TM predicts that AlGa2Ir3 (space group P4/mmm, tetragonal) (+0.75% (001) biaxial strain) (remark: doubtful: the average over energy may be far from the value at the Fermi level itself, and can even change the other way) has a density of states within about 0.2 eV of the Fermi level of 0.422 states/eV per atom. r2SCAN+SOC gives TiNbMg (space group Imm2) a density of states within about 0.2 eV of the Fermi level of 0.613 states/eV per atom and a mean Fermi velocity of 3.735 10⁵ m/s. OFR2 gives ErCu4Zn (space group F-43m) (on the lattice of ScCu4Zn) a density of states within about 0.2 eV of the Fermi level of 0.807 states/eV per atom, a spin polarisation near the Fermi level of -41.60 % and a largest spin moment on one atom of 2.685 μB. r2SCAN+rVV10 predicts that ZnRu2Y2 (space group Immm, orthorhombic) (+3.6% shear, axes [010] and [100]) has a density of states within about 0.2 eV of the Fermi level of 0.801 states/eV per atom, an energy relative to the unstrained cell of 3.528 meV/atom and a shear stress of 1.636 GPa. AM05 gives Cu2NbTi (space group P4/mmm, tetragonal) (lattice fixed to that of TiNbZn2) a density of states within about 0.2 eV of the Fermi level of 1.107 states/eV per atom and a mean Fermi velocity of 3.676 10⁵ m/s. MS-PBEl gives NiCoGe2Si2 (space group R-3m, rhombohedral) a density of states within about 0.2 eV of the Fermi level of 0.190 states/eV per atom. HSE06 predicts that RhCu3 (space group Pmmm) (on the lattice of AuCu3) (remark: doubtful: the cells may be in different spin or electronic states, so their differences needn't come from the stated change) has a density of states within about 0.2 eV of the Fermi level of 0.351 states/eV per atom. r²SCAN gives PdPtZr2 (space group Amm2, orthorhombic) a density of states within about 0.2 eV of the Fermi level of 0.454 states/eV per atom, a mean Fermi velocity of 4.085 10⁵ m/s, a Drude plasma energy (mean over directions) of 3.636 eV and a resistivity times mean free path, ρλ (mean over directions) of 18.76 10⁻¹⁶ Ω m².